DFT results

When a nickel substitutional on iron (Ni_Fe) in rhombohedral bismuth ferrite [R3c] (site fraction 1/6) is calculated with GGA-PBEsol, the net spin magnetic moment per cell is 1.998 Bohr magnetons and the largest atomic spin magnetic moment is 3.593 Bohr magnetons.

When an aluminum substitutional on titanium (Al_Ti) (site 4 of 4) in titanium dioxide [C2] (with 25% aluminum) is calculated with GGA-PBE, the net spin magnetic moment per cell is 1 Bohr magnetons and the largest atomic spin magnetic moment is 0.376 Bohr magnetons.